First-principles data

## p(2×2) buckled-dimer reconstruction of clean Si(100), band of the rock of CH3 bonded to Si (mixed with the antisymmetric Si-C stretch of CH3 bonded to Si; the 2nd highest in wavenumber of 3 such; 2 modes per cell) at the reacting site after the step SiMe3(NMe2) → SiMe3* + NMe2*, 1.2 nm² surface cell
r2SCAN+rVV10 results
remark: the product may have lower forms
lowest harmonic normal-mode frequency within the band: 738 cm⁻¹
maximum harmonic wavenumber among the band's modes: 745 cm⁻¹

## oxygen vacancy (V_O) in amorphous indium gallium zinc oxide with In:Ga:Zn = 1:4:1, sample #6, 174 atoms
DFT (r2SCAN) results
remark: a learned potential made the glass; not checked against measurements
mean energy over all O sites relative to the most stable form found, charge +2, each only locally relaxed: 1.80 eV
site-to-site standard deviation of the energy across all O sites, charge state +2, local relaxation only: 0.81 eV

## α-Al2O3 (space group R-3c), La on Al's site, charge +1, spin 1/2, about C1 symmetry, nucleus: La with 10 O at 2.14 to 3.05 Å, part of the defect, 4.12 Å from the atom with the most spin
PBEsol on HSE06 geometries results
remark: the isotropic part lacks core polarization
isotropic part of the ¹³⁹La hyperfine tensor: -16.4 MHz
b(¹³⁹La) (A∥ = a_iso + 2b): 71.0 MHz

## the Al vacancy on Al/Ni-terminated CsCl-type NiAl(211), ideal cut
RPBE results
remark: not checked against measurements
effective formation energy (stoichiometric bulk reference, 300 °C): 0.50 eV

## interstitial Cu in amorphous Y2O3, EF at midgap
r2SCAN+rVV10 on r2SCAN geometries results
remark: not checked against measurements; a learned potential made the glass
thermodynamically stable charge state: 1 e

## amorphous oxide of In and Ga in the atomic ratio 1:1, O atom (neighbours In at 2.11 Å (which has 4 O), In at 2.11 Å (6 O), In at 2.12 Å (6 O); 2.83 Å from the defect) at an O vacancy holding one H (charge -1; as H on metal; the missing O was bonded to 2 In and 1 Ga; nearest metals In at 1.8 Å, In at 2.1 Å, Ga at 2.1 Å, In at 3.7 Å and Ga at 3.7 Å)
DFT (r2SCAN) results
remark: not checked against measurements; a learned potential made the glass; metals trap two of the electrons, and in HSE06 such forms are almost never as stable as charge +1; without the cell's charged background, about 0.2 eV higher per unit of positive charge; with the core hole its sign may differ
initial-state O 1s binding energy relative to the average for oxygen in the defect-free film: -0.41 eV
initial-state O 1s core-level binding energy shift relative to the same atom in the defect-free structure: -0.56 eV

## Ru(C2H5)Cp(CO)2 adsorbed on Ru(10-11)
detailed balance with unit sticking on optB88-vdW//rev-vdW-DF2 results
remark: the same calculation in rev-vdW-DF2 missed its lab check on binding energies; some starts fell apart, so it may be short-lived
log10(kd/s⁻¹) for desorption at 200 °C: -13.9
log10(kd/s⁻¹) for desorption at 300 °C: -8.0
log10(kd/s⁻¹) for desorption at 400 °C: -3.9

## Co(0001) (clean surface), surface Co atom (bonded to 9 Co, and to Mo of the adsorbate; level with the adsorbate-free surface's top heavy atom) beside reacted MoO2Cl2 (split into ClMoO2 (on Co) and Cl (on Co)), coverage 1.19 × 10¹⁴ cm⁻²
r2SCAN+rVV10 results
remark: other products may be lower
shortest Co–Co bond length: 2.38 Å
longest Co–Co bond: 2.59 Å
substrate–adsorbate bond distance d(Co–Mo): 2.32 Å

## clean Cu(111) compared with amorphous HfO2 with an OH density of 6.7 nm⁻², initial uptake of HfI4 after the inhibitor pyridine (100 Pa; a full layer wherever it stays), under 10 Pa of precursor
transition-state theory on r2SCAN+rVV10 (no better than guessing on published processes) results
remark: this method missed its lab check on sticking probabilities; first steps on ideal surfaces, not a film's selectivity; one patch of a glass that a learned potential made; the limits are for a further step that takes 1 s or no time; this approach missed its lab check on selectivity; uptake on Cu(111) is rough; uptake on HfO2 may be too high
lower bound on log10(r_uptake on Cu(111) / r_uptake on HfO2) at 150 °C: -19.1
lower bound on log10(r_uptake on Cu(111) / r_uptake on HfO2) at 250 °C: -18.7
upper bound on log10 of the uptake-rate ratio, Cu(111) to HfO2, at 150 °C: -9.5
upper bound on log10 of the uptake-rate ratio, Cu(111) to HfO2, at 250 °C: -8.7

## AlH(CH3)2F(ads) → Al(CH3)2F(ads) + H(ads) on IrAl(110) with mixed Al/Ir termination
optB88-vdW//rev-vdW-DF2 results
remark: the same calculation in rev-vdW-DF2 missed its lab check; a bond is so stretched that an adsorbate may be little more than its pieces
activation barrier relative to the adsorbed reactant: 0.15 eV

## hexagonal zirconium nickel antimonide Zr5NiSb3 (space group P63/mcm), r2SCAN-relaxed structure
hybrid DFT (HSE06) results
G/A (ballistic) across (0001): 0.584 ×10¹⁵ S/m²
G/A (ballistic) across (10-10): 0.262 ×10¹⁵ S/m²
G/A (ballistic) across (11-20): 0.264 ×10¹⁵ S/m²
G/A (ballistic) across (10-11): 0.497 ×10¹⁵ S/m²

## V_O in amorphous In-Zn-O (In:Zn = 5:1 at. ratio)
HSE06 (relaxed in HSE06) results
remark: a learned potential made the glass; not checked against measurements; the RPA puts such levels lower in energy; some of its traps are shallow in r2SCAN, and may ionise in a larger cell
inter-sample standard deviation of the +2/0 thermodynamic charge transition level, between the lowest-energy sites of each charge state: 0.15 eV